Calculated properties

Task: estimate the HSE with exact exchange tuned to Koopmans' condition for each design result for a single hole in the corundum polymorph of Al2O3 subjected to −3% and 0% strains.
Answer: carrier self-trapping energy (Est) 0.575 eV, barrier for a single hop 0.141 eV, optical trap depth E_opt 2.31 eV and residual energy after hole removal 0.000 eV

Task: estimate the DFT code (PBEsol+U) result for a hole carrier in MgO with applied lattice strains of +1.1% and +1.1%.
Answer: carrier self-trapping energy (Est) 0.352 eV, barrier for a single hop 0.405 eV and optical trap depth E_opt 1.97 eV

Q: What does our DFT code (PBEsol+U) give for a hole polaron in rutile-type SnO2 strained by −2% and +3%?
A: The carrier self-trapping energy (Est) is 0.895 eV, the barrier for a single hop is 0.475 eV and the optical trap depth E_opt is 2.37 eV.

Task: estimate the DFT code (PBEsol+U) result for a single hole in the zircon polymorph of HfSiO4 subjected to +1% and −3% strains.
Answer: carrier self-trapping energy (Est) 0.499 eV, barrier for a single hop 0.447 eV and optical trap depth E_opt 2.13 eV

Task: estimate the VASP (tuned hybrid, single points) result for a single hole in the corundum polymorph of In2O3 subjected to −1.6% and −1% strains.
Answer: carrier self-trapping energy (Est) 0.365 eV, barrier for a single hop 0.218 eV and optical trap depth E_opt 1.60 eV